DFT results

* K5AuCl4 (C2/m): r²SCAN atomic volume 32.2 A^3/atom
* Ge2HfCl7F (Cm): rev-vdW-DF2 (remark: doubtful) mh* (harmonic average over directions) 1.370 m_e
* ScPd2Cd (Fm-3m): LDA formation energy from the elements -0.78 eV per atom
* Ir4Co4Si3Ge (Pm): r²SCAN average Ir-site bond length (13 nearest neighbors) 2.669 Å